First-principles data

- fluorite CaF2, Ni interstitial migration, path: the lowest for long-range travel, charge 0: DFT-r2SCAN (remark: a doubtful electronic state; it may have changed its form; not checked against measurements) lowest migration barrier over all orientations under -2% biaxial strain in the (001) plane 0.403 eV, lowest migration barrier over all orientations under +2% biaxial strain in the (001) plane 0.659 eV
- bare Cu(111), reaction CoCp(CO)2 → Co(C5H5)(CO)* + CO* (dissociative adsorption), 0.88 nm² cell: transition-state theory on RPBE//r²SCAN+rVV10 (remark: r2SCAN+rVV10 missed its lab check on barriers; a structure isn't fully relaxed) log10 of the number of barrier crossings per second per free site from the gas at 1 Torr, 400 °C -7.6
- gaseous YEt2(NH2), name: amidodiethylyttrium: CCSD(T)//ωB97X-D3(BJ) (remark: not checked against measurements) vertical ionisation energy (VIE) 7.82 eV, adiabatic ionisation energy to the rearranged cation 7.07 eV, AEA with rearrangement upon electron attachment 0.49 eV, anion VDE (rearranged anion structure) 0.85 eV
- a free-standing (010) film of 6 cation layers cut from non-polar orthorhombic (Pbcn) HfO2, indexed on a 4.9 × 5.7 × 5.2 Å cell, with 1 H2O taken up on each face per 25 Å² cell: LDA on r²SCAN+rVV10 geometries (remark: not checked against measurements) bulk energy difference ΔE, parent phase minus monoclinic (P21/c) phase 184.9 meV per cation
- gas-phase dissociative electron attachment e⁻ + PH(NEtMe)2 → PH(NEtMe) + NEtMe⁻: ωB97M-V//ωB97X-D3(BJ) (remark: not checked against measurements) thermochemical threshold E_th(0 K) 2.29 eV
- HfZrO4 (space group Pc), La on Hf's site next to a vacancy of O, polar orthorhombic phase, Hf and Zr in alternate (001) planes, charge +1, on the O site with 2 Hf at 2.04 to 2.13 Å and 1 Zr at 2.17 Å, atom: Zr with 6 O at 2.02 to 2.17 Å, 2.4 Å from the defect: r²SCAN ΔSCF (remark: such values missed their lab check, which had only other elements) Zr 3d core-level binding energy shift from the defect-free crystal 0.13 eV, Zr 3d initial-state CLS vs. defect-free bulk 0.13 eV, final-state relaxation contribution to the Zr 3d BE shift from the perfect-lattice value 0.00 eV
- hydroxylated monoclinic ZrO2(-111) surface (4.5 bridging OH/nm²), surface Zr atom (bonded to 6 O, and to N of the adsorbate; 1.2 Å below the adsorbate-free surface's top heavy atom) beside the adsorbed product of the step O-Zr(C5H5)(NMe2)2* + O3 → O-Zr(C5H5)(NMe2)(NMeCH2-OOOH)* (earlier: ZrCp(NMe2)3 binds at O-H and loses NMe2 as HNMe2), surface coverage 0.75 nm⁻²: HSE06 ΔSCF on r²SCAN+rVV10 geometries (remark: its lab check passed, but had no case like this; the product may have lower forms; less sure for a transition metal in a compound) XPS chemical shift of Zr 3d5/2 from the substrate component 0.21 eV
- α-AlF3(01-12) decorated with a single added AlF3 unit, reaction Al(NH2)3* → Al(NH2)3(g) at the added Al atom (originally bonded to 5 F), surface area of 1.92 nm² per cell: r²SCAN+rVV10 (remark: not checked against measurements) E_des(etch product) 5.08 eV
- Si-I, In–Se complex (In_Si–Se_Si), charge 0, spin 1/2, about C3v symmetry, nucleus: Si with 4 Si at 2.35 to 2.36 Å, 3.86 Å from the atom with the most spin, mean of 3 alike: DD-PBE0 on HSE06 geometries (remark: probably depends on the cell's size) site spin magnetisation (Voronoi-cell integration) 0.009 electrons
- amorphous phase of In-Ga-Zn-O with 1:4:1 cation stoichiometry, O atom (bonded to 1 In and 2 Ga at 1.86 to 2.19 Å), pristine structure from quench run 3: DFT-r2SCAN (remark: such values missed their lab check; a learned potential made the glass) ¹⁷O quadrupolar coupling constant C_Q 3.78 MHz, EFG asymmetry parameter η 0.81
- amorphous phase of In-Ga-Zn-O with 1:3:6 cation stoichiometry, H atom (neighbours Zn at 1.69 Å (which has 4 O), Zn at 1.91 Å (4 O), Zn at 2.00 Å (4 O); nearest O at 2.58 and 2.59 Å) at interstitial H (charge -1; as H on metal; nearest metals Zn at 1.7 Å, Zn at 1.9 Å, Zn at 2.0 Å, Zn at 3.1 Å and Zn at 3.4 Å): LAK on r²SCAN geometries (remark: such values missed their lab check, which had only other elements; a learned potential made the glass; usually not the lowest form at this charge; includes a lasting rearrangement of the glass) ²H quadrupole coupling constant C_Q -0.039 MHz, EFG asymmetry parameter η 0.85
- Al(CH3)2Cl* → Al(CH3)Cl* + CH3* on Al/Ni-terminated NiAl(110) with 22.4 Ni/nm² preadsorbed, in-plane cell area 0.94 nm²: harmonic transition-state theory on r²SCAN+rVV10//rev-vdW-DF2 (remark: the same calculation in rev-vdW-DF2 missed its lab check on clean surfaces' barriers; the surface itself rearranges; may include the slab's own magnetism; may be too fast, as any rise to the separated fragments isn't counted) log10 of the reactive sticking probability at 300 °C 0.0
- threefold-coordinated Si atom bonded to two Si and one O, close to the HfSiO4/Si(001) interface, 0.6 Å into the Si from interface 2, the lower (001) face of Si against HfSiO4, total charge 0, reaction: Si-H + HF → Si-F + H2: RPBE + transition-state theory with a kT/h prefactor (remark: one path at one site in one model; an end point may not be fully relaxed; more than one step, with one saddle converged; HSE06 and r2SCAN have different tops; not checked against measurements) common logarithm of the forward rate coefficient in s⁻¹, with zero-point correction, at 125 °C -1.9, common logarithm of the forward rate coefficient in s⁻¹, with zero-point correction, at 400 °C 4.4, log10(k_rev/s⁻¹) with zero-point energy correction at 125 °C -12.0, log10(k_rev/s⁻¹) with zero-point energy correction at 400 °C -1.6
- silylation channel of the gas-phase GeH4 + SiHCl3 reaction leading to GeH3SiCl3 + H2: transition-state theory with Eckart tunneling on PW6B95-D3(BJ)//ωB97X-D3(BJ) (remark: not checked against measurements) log10 of the high-pressure-limit rate constant (cm³ molecule⁻¹ s⁻¹) at 100 °C -50.0, log10 of the high-pressure-limit rate constant (cm³ molecule⁻¹ s⁻¹) at 200 °C -42.4, log10 of the high-pressure-limit rate constant (cm³ molecule⁻¹ s⁻¹) at 300 °C -37.3, log10 of the high-pressure-limit rate constant (cm³ molecule⁻¹ s⁻¹) at 400 °C -33.7
- non-polar orthorhombic (Pbcn) Hf0.75Zr0.25O2 with Ba on 3.12% of the cation sites and compensating vacancies on 1.56% of the O sites, stress-free, one quasi-random Hf23Zr8BaO63 cell: HSE06 on r²SCAN+rVV10 geometries (remark: not checked against measurements) energy of the highest filled state with respect to the polar Pca2_1 phase's, with the anions as the alignment reference -0.25 eV, conduction band minimum relative to that of the polar Pca21 phase (aligned at the anions) -0.06 eV
- reaction Ti(CH3)* + H* → Ti* + CH4* on Si/Ti-terminated Ti5Si3(0001): r²SCAN+rVV10//rev-vdW-DF2 (remark: this method puts whole depositions too far uphill; run without spin, with rev-vdW-DF2's change with spin added; the program warned about an electronic state) surface reaction energy ΔE, each adsorbate in its own cell 1.44 eV
- reaction Ni(CH2CHCH2)(Cp)* → Ni(Cp)* + CH2CHCH2* on Ni-terminated δ-Ni2Si(100) (axes b < a < c) precovered with 1.9 CH2CHCH2 per nm², in-plane cell area 1.05 nm²: harmonic transition-state theory on r²SCAN+rVV10//rev-vdW-DF2 (remark: the same calculation in rev-vdW-DF2 missed its lab check on clean surfaces' barriers; the layer rearranges into a higher form than its reference, and a lower one may exist; no saddle was found on the path; may be too fast, as any rise to the separated fragments isn't counted) log₁₀ of the reaction probability per gas-surface collision at 300 °C, without blocking by the layer 0.0
- Ru2Al3 (space group I4/mmm): DFT-r2SCAN (remark: not checked against measurements) bulk ballistic conductance per unit area along [1-1-1] at 300 K 0.327 ×10¹⁵ S/m²
- cubic InP (space group F-43m), Be–P complex (Be_In–P_In), charge 0, Cs symmetry, local vibrational mode: the 11th highest of 13 found about its light atoms, in a phonon gap: DFT-r2SCAN (remark: further local modes may be missing) fractional contribution to the mode kinetic energy from one P neighbor 2.31 Å from the defect's P 0.19, kinetic energy distribution (KED) fraction for one phosphorus atom 2.27 Å from the defect's beryllium 0.19, mode KE fraction on one P at 2.24 Å from defect Be (higher of 2 values) 0.12, proportion of the vibrational mode's kinetic energy localised on the beryllium of the defect 0.12, fraction of the mode's kinetic energy on a P atom 2.24 Å from the defect's Be atom (smaller fraction of 2 such atoms) 0.10, proportion of the vibrational mode's kinetic energy localised on the phosphorus of the defect 0.03
- α-cristobalite SiO2 (101) slab, NH2 coverage 4.9 nm⁻², etch step (*O)3Si(NH2) + HCl(g) → (*O)3SiCl + NH3(g) (HCl replacing NH2), simulation cell of 1.63 nm²: r²SCAN+rVV10 (remark: the saddle covers only a later part of the step; the surface is metastable, as it has a lower form; charges from the smooth valence density) AIM atomic charge of the reacting Si at the TS geometry 3.17 e, AIM atomic charge of the reacting N at the TS geometry -1.28 e, AIM atomic charge of the reacting Cl at the TS geometry -0.77 e, AIM atomic charge of the reacting H at the TS geometry 0.41 e
- the product complex of the gas-phase protolysis Rh(C2H4)2(acac) + HBr → Rh(C2H4)2Br + Hacac, singlet; Hacac: acetylacetone (enol), acac: acetylacetonate: r²SCAN-D4//ωB97X-D3(BJ) (remark: not checked against measurements) 298 K enthalpy referenced to the isolated reactants -56.0 kJ/mol
- orthorhombic Pmc2₁ MgZnO2 with Si at 2.6×10²¹ cm⁻³ on 12.5% of Mg sites, ordered alloy, neutral dopants in a periodic supercell, undoped r2SCAN lattice parameters, without SOC: LAK on r²SCAN geometries (remark: the same calculation in HSE06 missed its lab check) theoretical change in the gap between the host-like VBM and CBM on doping -0.148 eV
- In2O3 in the amorphous phase, In atom (bonded to 5 O; 3.75 Å from the defect) at an O vacancy with one H 3.8 Å away (charge -1; as H on metal; the missing O was bonded to 3 In; the metals nearest to the vacant site are In at 1.8 Å, In at 1.9 Å, In at 2.2 Å, In at 3.5 Å and In at 3.5 Å): LAK on r²SCAN geometries (remark: such values missed their lab check, which had only other elements; a learned potential made the glass; it may ionize in a larger cell; metals trap two of the electrons, and in HSE06 such forms are almost never as stable as charge +1) indium-115 quadrupolar coupling C_Q -374 MHz
- Si dangling bond back-bonded to three Si atoms near the Al2O3/Si(001) interface, 0.9 Å into the Si from interface 1, the upper (001) face of Si against Al2O3, total charge 0, reaction: Si-H + NH3 → Si-NH2 + H2: DFT-r2SCAN (remark: one path at one site in one model; an end point may not be fully relaxed; more than one step, with one saddle converged; the path dips below its start; only H's modes are counted; not checked against measurements) ZPE correction to the forward barrier (H) -0.175 eV, ZPE(TS) − ZPE(initial state), D isotope -0.124 eV, zero-point energy correction to the reverse barrier for hydrogen -0.037 eV, ΔZPE of the reverse barrier with deuterium -0.026 eV, zero-point vibrational energy (ZPVE) correction to the energy of reaction, with H -0.138 eV, ΔZPE of reaction for D -0.098 eV
- wurtzite ZnS doped with 16.7% Cd on the cation sites, zero stress, one Zn40Cd8S48 special quasirandom structure (SQS), single-domain: DFT-PBEsol (remark: not checked against measurements) piezoelectric tensor element e33 0.23 C/m², piezoelectric tensor element e31 -0.17 C/m², piezoelectric tensor element e15 -0.12 C/m², e31,f piezoelectric coefficient of a substrate-clamped film -0.25 C/m²
- initially bare TiN(100), after 5.6 exchanges per nm² of N for O, one impact of a neutral 25 eV Ar atom, incident along the normal, on a line that passes 1.02 Å from O at the top and 1.35 Å from Ti 0.2 Å below the top, slab at 0 K: r²SCAN+rVV10 on r²SCAN geometries (remark: not checked against measurements; one trajectory, not a mean) E(relaxed slab) + E(departed species at rest) − E(initial slab) − E(free projectile) 1.89 eV
- surface reaction SiClF_ads → SiF_ads + Cl_ads on tetragonal MoSi2(110) terminated by both Mo and Si atoms: rev-vdW-DF2 (remark: not checked against measurements) surface reaction energy ΔE, each adsorbate in its own cell -0.18 eV
- reaction IrCl(CO)3* → IrCl(CO)2* + CO* on Si-terminated IrSi(011) (axes b < a < c) precovered with 19.1 Ir per nm², in-plane cell area 1.57 nm²: harmonic transition-state theory on r²SCAN+rVV10//rev-vdW-DF2 (remark: the same calculation in rev-vdW-DF2 missed its lab check on clean surfaces' barriers; may be too fast, as any rise to the separated fragments isn't counted) log10 of the reactive sticking probability at 300 °C 0.0
- La_Al + H near the interface of amorphous Al2O3 on amorphous InGaZnO4, at a depth of 1.1 Å in amorphous Al2O3 from interface 1: HISS (remark: one site in one model; includes a wider rearrangement of the stack; not checked against measurements) passivation reaction energy at the midgap Fermi level of amorphous InGaZnO4, chemical potential set by H2 molecules (negative if exothermic) -2.25 eV
- hafnon (HfSiO4), Y–H complex (Y_Hf–H_i), charge 0, atom: Y with 8 O at 2.15 to 2.40 Å and 1 H at 2.53 Å, part of the defect: DFT-r2SCAN ground-state partial charge on yttrium from Bader analysis 2.28 e
- ZrSi2 (space group Cmcm), F trapped at a vacancy of Si, the lowest of the inequivalent Si sites, F next to 2 Zr and 3 Si, including the vacancy's formation, F taken from F2 gas, removed Si referred to the pure element: PBEsol on rescaled r²SCAN geometries (remark: not checked against measurements) dissolution energy neglecting zero-point vibrations -1.26 eV, ΔE_sol (with r2SCAN ZPE correction) -1.24 eV
- As diffusion along the Σ5 (310)[001] symmetric tilt grain boundary in fcc Rh: DFT-r2SCAN (remark: this method missed its lab check; may depend on the cell's width) As interstitial/interstitialcy migration energy, [001] direction 1.26 eV, As interstitial/interstitialcy migration energy, [1-30] direction 1.75 eV